Calculated properties

When PbGe5 in C2/m, no. 12 (+3% uniaxial strain along [100]) is calculated with WC, the volume is 26.5 Å³ per atom.
When TiSiC2 in P3m1, no. 156 is calculated with PET-OMAD-S (machine-learned potential), the elastic stiffness constant C44 is 45.76 GPa, the Poisson's ratio ν_H in the Hill approximation is 0.312, the polycrystalline P-wave velocity is 8.912 km/s, the aggregate shear-wave velocity V_S is 4.655 km/s and the θ_D from elastic constants is 685.0 K.
We ran DFT-PBEsol on Ti2Ta2Co5Ni in P4mm, no. 99 (-2% uniaxial strain along [001]) and found that its volume is 12.6 Å³ per atom.
When In6P4SbAs in Cm is calculated with PET-OMAD-S+D3(BJ) (machine-learned potential) (remark: without LO-TO splitting), the highest-frequency Γ mode without LO–TO splitting is 339 cm^-1.
When FeTaS4 in Cmmm is calculated with DFT-PBE, the lattice parameter a is 7.854 Å, the lattice parameter b is 8.152 Å, the cell parameter along the c axis is 3.410 Å, the ρ is 5.553 g/cc and the mean NN distance is 2.308 Å.
We ran PET-OMat-S (machine-learned potential) on MgCd2ZnTe4 in Cm and found that its bulk elastic modulus is 36 GPa.
When ScSbSeTe2 in R3m, no. 160 (-1% biaxial strain in the (0001) plane) is calculated with vdW-DF-cx (remark: doubtful), the DOS within ~0.2 eV of E_F is 0.026 states/eV per atom.
We ran PET-OMAD-S (machine-learned potential) on CsLaAsCl in R3m, no. 160 and found that its minimum optical phonon frequency ω_min at the Γ point (imaginary modes negative) is 48.31 cm^-1.
When Co2Ni2PbGe in P3m1, no. 156 (at 2.5 GPa) is calculated with DFT-PBEsol, the (V − V_0)/V_0 is -1.673 %.
When Ta6PtPd in P4/mmm, no. 123 is calculated with DFT-PBE, the formation energy per atom is -0.19 eV per atom.
We ran DFT-r2SCAN on ordered InTe0.5S0.5 in Fmmm, no. 69 and found that its formation energy per atom is -0.45 eV per atom.
When CrGa4 in Immm, no. 71 is calculated with LDA (VWN) (remark: not the ground state), the net magnetic moment μ is 0.36 μB per atom.